DFT results

1. VLa3O6 in Cmc21, orthorhombic, at 600 kelvin: r²SCAN+U phononic part of the thermal conductivity 1.6 W m⁻¹ K⁻¹, κ_L (isotopically pure) 1.6 W m⁻¹ K⁻¹, lattice thermal conductivity at a crystallite size of 100 nm 1.4 W m⁻¹ K⁻¹, thermal diffusivity α (lattice only) 0.66 mm²/s, constant-volume volumetric heat capacity ρc_v 2.47 MJ/(m³ K), heat-capacity-weighted anharmonic linewidth (% of frequency) 6.5
2. Al2Ca5Si3O14 in C2/c, monoclinic: DFT-HSE06 clamped-ion dielectric permittivity ε(∞) 3.17, refractive index (RI) 1.78, optical anisotropy Δn 0.015, below-gap reflectance 0.079, electronic part of the polarisability (α_el) 25.0 Å³ per formula unit